## rhombohedral CdZn$_{2}$In$_{2}$O$_{6}$ (space group R3m), at p = 2.5 GPa
r2SCAN results
remark: without LO-TO splitting
highest zone-center phonon: 693 cm-1

## Nb3VCN2 (space group Immm)
vdW-DF2 results
calculated band gap: 0.00 eV